1. InGaZnO4 (amorphous), O atom (bonded to 1 In, 2 Ga and 1 Zn; 3.53 Å from the defect) at an O vacancy holding one H (charge -1; as H on metal; the missing O was bonded to 3 In and 1 Ga; nearest metals In at 1.6 Å, In at 1.8 Å, In at 2.2 Å, Zn at 3.5 Å and Ga at 3.6 Å): HSE06 on r2SCAN geometries (remark: such values missed their lab check; a learned potential made the glass; metals trap two of the electrons, and in HSE06 such forms are almost never as stable as charge +1) quadrupole coupling C_Q of ¹⁷O -2.46 MHz